Calculated properties

According to PBEsol, MnFePd3Ni3 [Pmm2] (+1.6% uniaxial strain parallel to [001]) has a mean atomic volume of 13 Å3/atom.
At the PBE level, kieserite-type MgH2SeO5 (-3% uniaxial strain parallel to [010]) shows a calculated minimum direct band gap of 3.442 eV.